Computed values

When SnN3Cl (P21/m) is calculated with DFT-PBEsol, the directional harmonic mean hole mass ⟨1/mh*⟩⁻¹ is 0.606 m_0.

We ran DFT-r2SCAN on OsSi4Sb4 (P1) (remark: doubtful) and found that its effective mass of electrons is 0.25 m_0.

When AuInTe2 (P1) is calculated with DFT-r2SCAN, the enthalpy of formation is -0.3 eV per atom.

When LaPt2Zn3 (P6/mmm) (at the lattice parameters of SrPt2Zn3) is calculated with DFT-PBEsol, the intrinsic resistivity at 300 K is 15 μΩ cm.

We ran DFT-PBEsol on ordered Sn0.25Si0.625Ge0.125 (Pm) and found that its longitudinal wave velocity of the polycrystalline aggregate is 5.773 km s⁻¹, its polycrystalline transverse sound velocity is 3.355 km s⁻¹ and its Debye temperature derived from elastic moduli is 386.7 K.

When Ca3MgRh4N4 (I-42m) is calculated with PET-MAD-S 1.6 (machine-learned potential), the Hill-averaged shear modulus GH is 56.06 GPa, the VRH-averaged elastic modulus E is 146.6 GPa, the highest phonon frequency at q = 0 for the cell used in the calculation is 816.5 cm^-1, the excess enthalpy over a mechanical mixture of P42/mmc CaRhN and P42/mmc MgRhN is -0.896 meV/atom, the VRH Poisson's ratio is 0.307 and the longitudinal wave velocity of the polycrystalline aggregate is 5.979 km s⁻¹.

When Rb2KPdCl5F (Cm) is calculated with DFT-PBEsol, the D(E) averaged from about 0.4 eV below to about 0.4 eV above EF is 0.314 states/eV per atom, the Hill-averaged shear modulus GH is 4.95 GPa, the VRH-averaged elastic modulus E is 13.75 GPa, the highest phonon frequency at q = 0 for the cell used in the calculation is 443.3 cm^-1, the excess enthalpy over a mechanical mixture of I4/m Rb2KPdF6 and I4/m Rb2KPdCl6 is -4.815 meV/atom and the VRH Poisson's ratio is 0.389.

When Ga4AlP2N2Sb (Imm2) is calculated with DFT-r2SCAN (remark: doubtful: the cell and its end members may not have kept one structure), the excess enthalpy over a mechanical mixture of Imm2 Ga4AlP4Sb and Imm2 Ga4AlN4Sb is 72.21 meV/atom.